DFT results

[r2SCAN] B₃Hf₂ (Cmcm): average DOS within approximately ±0.4 eV of the Fermi level = 0.278 states/eV per atom
[MVS] Ca2PtAu (Amm2): theoretical Eg = 0.0 eV
[N12] ordered Sr₀.₅Ca₀.₅Sn₃ (R3̄m), (0001) slab, film thickness 10.9 Å (remark: doubtful: it includes the strain energy of another functional's geometry): surface energy σ = 0.4 J/m^2
[rev-vdW-DF2] HfPt₂Se₄Te₂ (P1): average DOS within approximately ±0.4 eV of the Fermi level = 0.304 states/eV per atom
[HISS] YNi2Zn4 (I4/mmm), (101) surface, 11.7 Å film: vacuum work function = 4.6 eV
[BLYP] InLa₂ (Pnma), (0 0 1) slab, film thickness 14.6 Å (remark: doubtful: it includes the strain energy of another functional's geometry): surface energy σ = 0.7 J/m^2
[N12-SX] Br₂Cl₄Cs₂Te (I4/mmm), (1 0 0) slab, film thickness 11.3 Å: ionization potential (IP) = 6.6 eV
[v2-sregTM] Ru2Co3, (001) film, about 13 Å thick ({110} on the underlying cubic axes), with Ir for the outermost Ru: vacuum work function = 4.9 eV
[r2SCAN] C₁₆Ca₅Mg₃ (Fmmm) (remark: doubtful: the cell and its end members may not have kept one structure): mixing enthalpy with respect to P42/mnm MgC₂ and P42/mnm CaC₂ = 15.24 meV per atom
[r2SCAN] TiRuAgAl (I-4m2), (100) surface, 3.7 Å film: surface energy σ = 1.5 J/m^2
[r2SCAN] KNaLaNbO5 (P4/nmm), Mo substituting for Nb, 1 in 4: M_tot per cell = 1 μB
[PBEsol] Hf2TiSi2 (P4/mbm): compression modulus = 154 GPa